First-principles data

| formula | symmetry | case | theory | remark | result |
|---|---|---|---|---|---|
| In-Ga-Zn oxide (amorphous, 5:1:6 metal atomic ratio) | - | Zn atom (bonded to 4 O; 2.88 Å from the defect) at an O vacancy (charge +2; the missing O was bonded to 2 In and 2 Zn; nearest metals In at 2.2 Å, Zn at 2.5 Å, Zn at 2.5 Å, Zn at 2.9 Å and Zn at 3.2 Å) | r2SCAN | such values missed their lab check; a learned potential made the glass; includes a lasting rearrangement of the glass | C_Q(⁶⁷Zn) -13.7 MHz; η (EFG) 0.27 |
| aqueous-phase reaction Si(CF$_3$)(OH)$_2$-OSiH$_3$ + HF breaking the Si-O bond (cluster model of a low-k film or silane monolayer) | - | 3 added explicit waters, c(etchant) = 1 mol/L, along the associative path | ωB97M-V/SMD//B3LYP-D4 | this method missed its lab check | E$_{el}$(product complex) − E$_{el}$(separated reactants) -44.7 kJ mol⁻¹ |
| bare Ru(0001) | - | band of the antisymmetric C-H stretch of CH3 bonded to three Ru (2 modes per cell) at the reacting site after the step InMe3 → InMe2* + Me*, 1.0 nm² cell | PBEsol | the product may have lower forms | bond length averaged over the stretching bonds 1.133 Å |
| β-Si$_3$N$_4$ | - | C substitutional on N paired with a N monovacancy, N sites: CN = 3 to Si, d$_{avg}$ = 1.73 Å, and CN = 3 to Si, d$_{avg}$ = 1.74 Å, M = 0 μB (q = +2), 1 μB (q = +1), metastable at q = +1 | HISS | one charge is never the lowest (negative U); such values missed their lab check | vertical optical emission energy, conduction band to defect, charge +2 before capture 2.49 eV; Franck-Condon photoionization energy for electron release from charge +1 6.40 eV; vertical photoluminescence energy for hole capture at charge +1 0.22 eV; vertical photoionisation energy for hole release from charge state +2 4.13 eV |
| MoSi$_2$ | #139 | cleavage through a sheet of F on Si sites in the (001) plane, C11b structure with 2.44 F atoms per nm² (equivalently 1 per 4 2D primitive cells), neutral cell, separation between planes 1.33 Å apart, both cleavage faces terminated by Si | r2SCAN | not checked against measurements | W$_{sep}$(with F) − W$_{sep}$(pure) per F atom for rigid cleavage -2.27 eV; σ$_{max}$ of the rigid traction–separation curve 30.4 GPa; peak traction change Δσ$_{max}$/σ$_{max}$,0 relative to the pure crystal -14.0 % |
| amorphous Na2Si2O5 | - | one H2 molecule | rev-vdW-DF2 on r2SCAN+rVV10 geometries | not checked against measurements; a learned potential made the glass | solution energy at the most stable site (relative to the free gas, negative if bound, median of 5 cells) -0.10 eV |
| the reaction Al(Cp)* → Al* + (Cp)* on Al/Cu-terminated θ-CuAl2(101) | - | - | RPBE//rev-vdW-DF2 | - | E$_a$ from the adsorbed reactant 0.70 eV; E$_{TS}$ − E(gas-phase reactant) -0.43 eV |
| homogeneous gas reaction Zn(C$_2$H$_5$)$_2$ + O → Zn(CH$_3$CH)(C$_2$H$_5$) + OH (abstraction by O) | - | - | PW6B95-D3(BJ)//ωB97X-D3(BJ) | the same calculation in ωB97M-V missed its lab check on activation energies; the saddle lies below the separated products | Δ‡H at 298 K (triplet PES, referenced to separated reactants) -101.8 kJ mol⁻¹ |
| otherwise H-passivated Si(001)-(2×1) surface | - | band of the antisymmetric deformation of SiH3 bonded to Ge (mixed with the antisymmetric deformation of SiH3 bonded to Si; 2 modes per cell) at the reacting site after the step Si2H6(g) → SiH3* + SiH3* (at the two atoms of one dimer (bare Si and bare Ge)), in-plane cell area of 2.4 nm² | r2SCAN+rVV10 | not checked against measurements; the product may have lower forms | surface-normal component of the infrared intensity per cell 4.5 km/mol |
| alpha-Al$_2$O$_3$ | #167 | Fe at an interstitial site, ground-state configuration in each charge state | HSE06 | the supercell may bias an open shell's anisotropy; not checked against measurements | lowest principal value of the elastic dipole tensor for q = +3, E$_F$ = E$_{VBM}$ (positive = expansive) 7.1 eV; middle eigenvalue of the elastic dipole tensor, charge state +3, E$_F$ at the valence band maximum (positive for lattice expansion) 7.1 eV; largest principal value of the elastic dipole tensor in charge state +3 with the Fermi level at the VBM (positive for lattice expansion) 47.0 eV |
| substitutional carbon (C_O) near the interface in an amorphous HfO$_2$-on-InGa$_3$Zn$_2$O$_8$ stack, both layers amorphous | - | z = 1.9 Å into amorphous InGa$_3$Zn$_2$O$_8$, with z = 0 at interface 1 | TASK | one site in one model; a metastable level in HSE06; includes a wider rearrangement of the stack; the same calculation in HSE06 missed its lab check | (+1/0) charge transition level above the VBM of amorphous InGa$_3$Zn$_2$O$_8$ 1.63 eV |
| initially clean, siloxane-terminated α-quartz SiO$_2$(0001) with 1.4 O/nm² replaced by Cl (2 Cl per O) | - | reaction O(surface) + 2 HCl(g) → 2 Cl(surface) + H2O(g), surface area of 1.44 nm² per cell | rev-vdW-DF2//r2SCAN+rVV10 | not checked against measurements; a rebuilt layer, which a real surface needn't reach | average reaction energy from zero to this coverage -0.06 eV; average reaction energy from 0.7 per nm² to this coverage 0.07 eV |
| InSb (F-43m) with Te replacing 6.25% of the Sb atoms (9.0×10²⁰ cm⁻³) | - | periodic supercell, dopant charge state q = 0, undoped r2SCAN+rVV10 cell parameters, site point group -43m | r2SCAN | not checked against measurements | average distance from Te to its nearest neighbors 2.927 Å; off-centre displacement of tellurium 0.00 Å; mean NN distance d$_{NN}$ of the replaced atom (undoped host) 2.824 Å |
| Si3Ge (P-4m2) with Mn on 2.08% of the Si sites (7.5×10²⁰ cm⁻³) | - | ordered alloy, periodic array of neutral dopants, site beside 2 Si and 2 Ge, at the undoped r2SCAN lattice, site symmetry mm2, no spin-orbit coupling | HSE06 on r2SCAN geometries | not checked against measurements; another form is close in energy, and other methods may prefer it; unreliable, as the coarse k-mesh may polarize the carriers falsely; its carriers are neither clearly free nor bound | magnetic moment per dopant atom 3 Bohr magnetons; local spin moment m_Mn 3.94 Bohr magnetons; local magnetic moment on the neighbors of Mn -0.46 Bohr magnetons |
| monoclinic HfO$_2$(001) after amination, with bridging NH$_2$ (3.8 per nm²) and bridging OH (3.8 per nm²) | - | recoil ejection of H from the surface, 1.06 nm² slab at 0 K, H launched at 6.002 eV along the outward normal from 1.39 Å below the top atom, 1 bond to substrate O, single run | r2SCAN molecular dynamics | - | elevation of H relative to its starting height at an elapsed time of 1.63 fs 0.54 Å; elevation of H relative to its starting height at an elapsed time of 3.59 fs 1.05 Å; elevation of H relative to its starting height at an elapsed time of 6.4 fs 1.52 Å; elevation of H relative to its starting height at an elapsed time of 13.51 fs 2.03 Å; elevation of H relative to its starting height at an elapsed time of 23.12 fs 2.53 Å; elevation of H relative to its starting height at an elapsed time of 32.08 fs 3.03 Å |
| GaN(0001) with F at three quarters of a monolayer relative to the top Ga layer | - | reaction Ga* + F* + Zn(C2H5)2(g) → Ga(C2H5)* + ZnF(C2H5)(g) at a top Ga atom (originally bonded to 3 N and 3 F), surface area of 1.40 nm² per cell | rev-vdW-DF2//r2SCAN+rVV10 | not checked against measurements; the polar slab has an unscreened field | energy of reaction for ligand uptake -0.51 eV |
| (CH3)3CNH2 adsorbed on Mo(110) precovered with 10.7 CO per nm² | - | 1.12 nm² cell | rev-vdW-DF2 | - | maximum C–C bond distance in the adsorbate 1.55 Å; r(C–N) within the adsorbate 1.46 Å |
| 4H-SiC | - | Si antisite on the C site paired with F at an interstitial site, 4H polytype, charge 0, spin 1/2, on the hexagonal site of C, about Cs symmetry, nucleus: Si with 3 C at 1.87 to 1.88 Å and 1 Si at 2.18 Å, 2.18 Å from the atom with the most spin, mean of 2 alike | PBEsol on HSE06 geometries | this charge is never the stable one; the isotropic part lacks core polarization | ²⁹Si isotropic hyperfine coupling constant -4.13 MHz; ²⁹Si anisotropic HFCC A$_{aniso}$ (A∥ = A$_{iso}$ + 2A_aniso) -2.73 MHz |
| In-Ga-O in the amorphous phase (In:Ga at. ratio 1:1) | - | O atom (neighbours Ga at 1.84 Å (which has 4 O), In at 2.07 Å (5 O), In at 2.24 Å (6 O)), non-defective cell, melt-quench realization 6 | r2SCAN ΔSCF | not checked against measurements; a learned potential made the glass | E$_B$(O 1s) − ⟨E$_B$(O 1s, defect-free film)⟩ 0.01 eV |
| hydroxylated ($\bar{1}$11) face of monoclinic-phase ZrO$_2$ bearing 4.5 bridging OH groups per square nanometer | - | C atom (bonded to H, 2 C and Mg; one of 5 alike) of intact adsorbed MgCp2, at a coverage of 0.75/nm² | HSE06 ΔSCF on r2SCAN+rVV10 geometries | not checked against measurements; partly dissociated, with a bond stretched by over 18%; a bond of the surface opens | C 1s core-level shift (CLS) referenced to the C atom with H, 2 C and Mg neighbors in an isolated MgCp2 molecule -1.86 eV |
| bare (111)-oriented nickel surface | - | ordered monolayer of the phosphonic acid C6H7O3P (R-PO(OH)2 → RPO3H* + ½ H2, R = phenyl), molecular coverage 3.85 nm⁻², 2 per periodic cell | rev-vdW-DF2 | this kind of calculation missed its lab check; such tilts were far too large | average angle between the molecular tails and the surface normal 32.5 deg |
| bare (111)-oriented copper surface | - | C atom (bonded to O and Ni, and to Cu of the surface; one of 3 alike) of intact adsorbed Ni(CO)4, at a coverage of 1.14/nm² | RPBE ΔSCF on r2SCAN+rVV10 geometries | not checked against measurements | C 1s CLS with the bare substrate's work function added, vs. gaseous Ni(CO)$_4$ (C site bonded to O and Ni) -3.19 eV |
| ordered Hf$_{0.5}$Zr$_{0.5}$O$_2$ | #7 | La substitutional on Zr paired with an O monovacancy, at an O site coordinated by 1 Hf and 2 Zr (mean distance 2.11 Å), magnetic moment 1 μB in charge state -2 and 0 μB in charge state -3 | r2SCAN | one charge is never the lowest (negative U); such values missed their lab check | Franck–Condon shift d$_{FC}$ in charge state -2, from the geometry of charge state -3 0.75 eV; Huang-Rhys parameter for charge state -2, from the relaxed geometry of charge state -3 25; effective vibrational quantum ħΩ at charge -2 along the generalized coordinate Q between charge states -2 and -3 22 meV; Franck–Condon shift d$_{FC}$ in charge state -3, from the geometry of charge state -2 0.62 eV; Huang-Rhys parameter for charge state -3, from the relaxed geometry of charge state -2 19; effective vibrational quantum ħΩ at charge -3 along the generalized coordinate Q between charge states -2 and -3 21 meV |
| O-terminated TiN(111) (a full O layer at the next N sites) with H on 1/3 of the O atoms | - | band of the O-H stretch of hydrogen-bonded OH bonded to three Ti (the higher in wavenumber of 2 such; one mode per cell) at the reacting site after the step O-H* + MoO2Cl2 → O-MoO2Cl* + HCl, in-plane cell area of 0.9 nm² | r2SCAN+rVV10 | such values missed their lab check in r2SCAN+rVV10; an idealized termination; the product may have lower forms; rough for a hydrogen-bonded group | fundamental frequency in the Morse oscillator model 3251 cm-1 |